Calculated properties

According to r²SCAN, Mg2Mo3O8 (space group C2/m) (remark: doubtful: two programs disagree under PBEsol) has a DOS near E_F (about ±0.4 eV) of 0.265 states/eV per atom.